DFT results

With SCAN, we obtain for Hf2S (P63/mmc) (-2.4% biaxial strain in the (0001) plane) a density of states N(E) averaged over approximately E<sub>F</sub> ± 0.2 eV of 0.446 states/eV per atom. Calculations on trigonal ordered GaSe<sub>0.625</sub>S<sub>0.375</sub> (#156) with PBE+D3(BJ) yield a formation energy from the elements of -0.61 eV atom⁻¹. With r²SCANh, we obtain for trigonal ordered In<sub>0.75</sub>Ga<sub>0.25</sub>Se<sub>0.5</sub>S<sub>0.5</sub> (#156) a calculated VBM–CBM gap of 1.61 eV. Calculations on tetragonal BaO<sub>2</sub> (+5.4% shear strain between [001] and [100]) with PBEsol+D3(BJ) yield a calculated VBM–CBM gap of 2.11 eV.